Computed values

[DFT (r2SCAN)] Zn4SeS3 (space group P-43m, #215), B(Se) center, ordered phase of the alloy (remark: this charge state isn't settled): minimum B–S interatomic distance in charge state +1 = 1.87 Å, off-centre displacement of the B atom at charge +1 = 1.27 Å